Calculated properties

Task: estimate the DFT (PBEsol) result for W₂GaCuO₈ (space group P2, monoclinic).
Answer: lowest q = 0 optical phonon frequency ν_opt (minus sign if imaginary) 99.10 cm⁻¹

Task: estimate the DFT-LDA result for silicon carbide (SiC) (space group P6̄m2, hexagonal).
Answer: lowest q = 0 optical phonon frequency ν_opt (minus sign if imaginary) 70.60 cm⁻¹

Q: What does PET-OMat-S (machine-learned potential) give for GaMnCu₂Te₄ (space group I4̄, tetragonal)?
A: The lowest q = 0 optical phonon frequency ν_opt (minus sign if imaginary) is 52.78 cm⁻¹.

Task: estimate the PET-MAD-S 1.6 (machine-learned potential) result for VTa₃Se₁₀ (space group Cm, monoclinic).
Answer: lowest q = 0 optical phonon frequency ν_opt (minus sign if imaginary) -29.51 cm⁻¹

Task: estimate the DFT (PBEsol) result for L12 Al₃Li.
Answer: lowest q = 0 optical phonon frequency ν_opt (minus sign if imaginary) 213.7 cm⁻¹

Q: What does r2SCAN meta-GGA give for NiAs-type nickel bismuthide (space group P6₃/mmc, hexagonal) (uniaxial strain ∥ [0001]: -1%)?
A: The lowest q = 0 optical phonon frequency ν_opt (minus sign if imaginary) is 92.58 cm⁻¹.

Task: estimate the PBE+D3(BJ) result for W₂S₃Se (space group P3m1, trigonal) ((0001) in-plane biaxial strain of +0.5%).
Answer: lowest q = 0 optical phonon frequency ν_opt (minus sign if imaginary) 28.20 cm⁻¹, mean clamped-ion dielectric constant 12.12 and zero-frequency electronic refractive index (directional average) 3.481

Q: What does PET-OMat-S (machine-learned potential) give for MgCaSeTe (space group R3m, rhombohedral)?
A: The lowest q = 0 optical phonon frequency ν_opt (minus sign if imaginary) is 85.54 cm⁻¹.